DFT results

amorphous Hf58Ta30Si12 oxide by r2SCAN with HSE06's shift (remark: a learned potential made the glass) => theoretical Tauc gap energy ET 4.96 eV, index of refraction at 633 nm 2.026
amorphous Se-Te-Ge (34 at.% Te and 32 at.% Ge, balance Se) by r2SCAN with HSE06's shift (remark: a learned potential made the glass; this method failed a lab check: Tauc gap, between like materials) => theoretical Tauc gap energy ET 0.845 eV